First-principles data

AlCsSe2 (space group Ama2) | DFT (PBEsol) | mean electron mass 0.31 m_e
CdLa (space group Cmcm) | SG4 | lowest optical phonon at the zone centre (negative if imaginary) 63.75 cm⁻¹